First-principles data

In the lab, Eu3In2P4 (Pnnm) shows a band gap of 0.45 eV (orthorhombic, 298 K). We ran HSE06 hybrid DFT on Eu<sub>3</sub>In<sub>2</sub>P<sub>4</sub> in Pnnm, #58 and found that its calculated band gap is 0.26 eV.

We ran HSE06 hybrid DFT on CdCr2SnO6 in R3 and found that its calculated band gap is 3.60 eV.

We ran GW (G0W0 from r2SCAN) on Sc2(CN2)3 in R-3c and found that its calculated band gap is 5.57 eV.

We ran HSE06 hybrid DFT on SrLaTa<sub>2</sub>O<sub>3</sub>N<sub>3</sub> in P1, #1 and found that its calculated band gap is 2.06 eV.

When Mo<sub>2</sub>FeNi<sub>3</sub> in P6<sub>3</sub>/mmc, #194 is calculated with r2SCAN meta-GGA, the calculated band gap is 0.00 eV.

When NaScB<sub>14</sub> in Imma, #74 is calculated with HSE06 hybrid DFT, the calculated band gap is 1.06 eV.

We ran HSE06 hybrid DFT on HfBr<sub>4</sub> in P2/c, #13 and found that its calculated band gap is 4.15 eV.

When BeIBr in Ima2 is calculated with HSE06 hybrid DFT, the calculated band gap is 5.50 eV.

When Zr<sub>3</sub>CN<sub>2</sub> in Immm, #71 is calculated with HSE06 hybrid DFT, the calculated band gap is 0.00 eV.

We ran HSE06 hybrid DFT on NpHICl in R3m, #160 and found that its calculated band gap is 3.46 eV.

We ran r2SCAN meta-GGA on TaNb2B6 in P6/mmm and found that its calculated band gap is 0.00 eV.

When BaTi<sub>8</sub>S<sub>16</sub> in P-3m1, #164 is calculated with HSE06 hybrid DFT, the calculated band gap is 0.00 eV.

When PdSO4 in C2/c is calculated with GW (G0W0 from r2SCAN), the calculated band gap is 3.41 eV.

When Ra2VF6 in P21/c is calculated with r2SCAN+U, the calculated band gap is 2.36 eV.

We ran HSE06 hybrid DFT on CoMo2S4 in C2/c and found that its calculated band gap is 1.02 eV.

We ran r2SCAN meta-GGA on Zr<sub>5</sub>Ge<sub>2</sub>As in I4/mcm, #140 and found that its calculated band gap is 0.00 eV.

We ran r2SCAN meta-GGA on Mg5AgIn4 in P4/mmm and found that its calculated band gap is 0.00 eV.

We ran HSE06 hybrid DFT on FrNiTiOF5 in Imma and found that its calculated band gap is 4.56 eV.

We ran HSE06 hybrid DFT on K<sub>3</sub>TlBi<sub>2</sub>S<sub>6</sub> in C2/m, #12 and found that its calculated band gap is 1.88 eV.

We ran r2SCAN meta-GGA on Y<sub>3</sub>Se<sub>2</sub>S in Immm, #71 and found that its calculated band gap is 0.00 eV.

We ran HSE06 hybrid DFT on CsKPdS<sub>2</sub> in Imm2, #44 and found that its calculated band gap is 2.16 eV.

We ran HSE06 hybrid DFT on Pb<sub>2</sub>PtPuO<sub>6</sub> in C2/m, #12 and found that its calculated band gap is 1.41 eV.

When GeRuTe in P2<sub>1</sub>/c, #14 is calculated with HSE06 hybrid DFT, the calculated band gap is 0.77 eV.

We ran HSE06 hybrid DFT on Cs6H5I in C2/m and found that its calculated band gap is 3.91 eV.